Task: estimate the r²SCAN+rVV10 result for a surface Co atom (bonded to 9 Co, and to O of the adsorbate; 0.2 Å above the adsorbate-free surface's top heavy atom) beside intact adsorbed iPrOH on bare Co(0001) (coverage 1.19 per nm²).
Answer: smallest bonded Co–Co distance 2.48 Å, maximum bond distance r_max(Co–Co) 2.50 Å and surface–adsorbate Co–O bond length 2.14 Å